crystal & space group & method & result \\
\hline
LiPu4F10 & P-1 & r2SCAN+U & average QTAIM charge of Li 0.94 e; average QTAIM charge of Pu 1.88 e; average QTAIM charge of F -0.85 e \\
Ca8Al3 & P-1 & r2SCAN meta-GGA & average QTAIM charge of Ca 1.19 e; average QTAIM charge of Al -3.18 e \\
PuVCl$_{6}$ & C2/m & r2SCAN+U+rVV10 & average QTAIM charge of Pu 2.14 e; average QTAIM charge of V 1.70 e; average QTAIM charge of Cl -0.64 e \\
Y$_{2}$IrAu & P4/mmm & r2SCAN meta-GGA & average QTAIM charge of Y 1.71 e; average QTAIM charge of Ir -1.93 e; average QTAIM charge of Au -1.50 e \\
YMgPt$_{4}$Al$_{2}$ & R$\bar{3}$m & r2SCAN meta-GGA & average QTAIM charge of Y 1.87 e; average QTAIM charge of Mg 1.63 e; average QTAIM charge of Pt -1.89 e; average QTAIM charge of Al 2.03 e \\
BaMgSiSe4 & P21/m & r2SCAN+rVV10 & average QTAIM charge of Ba 1.50 e; average QTAIM charge of Mg 1.67 e; average QTAIM charge of Si 2.25 e; average QTAIM charge of Se -1.36 e \\
fcc Sn & - & r2SCAN meta-GGA & average QTAIM charge of Sn 0.00 e \\
Zr$_{6}$TiAl$_{5}$ & Immm & r2SCAN meta-GGA & average QTAIM charge of Zr 0.66 e; average QTAIM charge of Ti 0.50 e; average QTAIM charge of Al -0.90 e \\